Computed values

| Formula | Space group | Method | Mixing energy relative to TaNbAsP and TaNbAsSb in the Imm2 structure [meV atom⁻¹] |
|---|---|---|---|
| monoclinic Nb3Ta3As3Sb2P | C2, #5 | optPBE-vdW | 37.26 |